Calculated properties

compound	system	functional	remark	result
equilibrium in water between reactants [Cu(H2O)4]⁺ + CH5N and products [Cu(CH5N)(H2O)3]⁺ + H2O	ligand, in any protonation state: methylamine	ωB97M-V/SMD//B3LYP-D4 with no outer waters	this method missed its lab check; the method's mean absolute error on like measurements is 8.1 log units	log10 of the association constant at 25 °C 6.0; standard reaction Gibbs energy at 25 °C -34.0 kJ mol⁻¹
binding of Cl⁻ to [NbCl5(H2O)] in water to give [NbCl6]⁻ and H2O	-	PBE0-D3(BJ)/SMD//B3LYP-D4 with 12 explicit outer waters	the same calculation in ωB97M-V/SMD missed its lab check; the method's mean absolute error on like measurements is 2.2 log units	log10 of the association constant at 25 °C -6.6